Calculated properties

| compound | space group | theory | remark | net magnetization [Bohr magnetons per atom] |
|---|---|---|---|---|
| ZnZrN2 | Pna21 | r2SCAN meta-GGA | - | 0.00 |
| Sr3V2MoO9 | P4/mmm | r2SCAN meta-GGA | - | 0.00 |
| ordered RuSn₀.₂₅Ge₀.₇₅ | R3 | r2SCAN meta-GGA | - | 0.00 |
| AuNa | Fm3̄m | r2SCANh | - | 0.00 |
| stannite ZnCu₂SiS₄ | - | HSE06 hybrid DFT | - | 0.00 |
| Ga₂Ni₂Ge₂O₉ | P3̄c1 | r2SCAN+U | - | 0.00 |
| ScH₃ | R3̄c | r2SCAN meta-GGA | - | 0.00 |
| Ni₄Na₃K₃O₈ | P1 | r2SCAN+U | the magnetic order is undecided | 0.11 |
| HgLiRbTe₂ | Pnma | HSE06+D3 | - | 0.00 |
| anatase-type SnO₂ | - | HSE06 hybrid DFT | - | 0.00 |
| Zn₄HgSi₅As₁₀ | P1 | r2SCANh | - | 0.00 |
| NdLuF6 | Pmc21 | r2SCAN meta-GGA | 4f moments left out | 0.00 |
| RhIrSb2Se2 | P21 | r2SCAN meta-GGA | - | 0.00 |
| ScNbO4 | I41/a | HSE06 hybrid DFT | - | 0.00 |
| W₅Nb₄La₄O₂₇ | P3̄c1 | r2SCAN meta-GGA | - | 0.00 |
| InZr₄C₃ | P6₃/mmc | DFT (PBEsol) | - | 0.00 |
| TiCd₂PbO₆ | R3 | r2SCAN meta-GGA | - | 0.00 |
| ordered Mg₀.₇₅Cd₀.₂₅S | R3̄m | r2SCAN+rVV10 | - | 0.00 |
| TaNa₃O₄ | P2/c | r2SCAN+rVV10 | - | 0.00 |
| Be₅MgAs₂Se₃ | Imm2 | r2SCAN+rVV10 | - | 0.00 |
| Ti₄LiN₄ | I4/mmm | DFT (PBEsol) | - | 0.00 |
| Sc₂PdLi₆O₇ | P1̄ | r2SCAN+rVV10 | - | 0.00 |
| MnTi | Pm3̄m | r2SCAN meta-GGA | the magnetic order is undecided | 0.47 |
| ThPo7O16 | Fm-3m | r2SCAN meta-GGA | - | 0.00 |
| SnScYSe₄ | R3m | r2SCAN+rVV10 | - | 0.00 |
| Ir₂Sr₂O₇ | Fd3̄m | r2SCAN meta-GGA | - | 0.09 |
| TaSbO₄ | C2/c | r2SCAN meta-GGA | - | 0.00 |
| TaTiCS₂ | Pnma | r2SCAN meta-GGA | - | 0.00 |
| WC-type MoN | - | r2SCAN+rVV10 | - | 0.00 |
| GaNaGeSi₂As₂ | R3m | r2SCAN+rVV10 | - | 0.00 |
| CaCu3Se3 | P63/mmc | r2SCAN+rVV10 | - | 0.00 |
| LiK₃GeO₄ | P2₁/c | r2SCAN meta-GGA | - | 0.00 |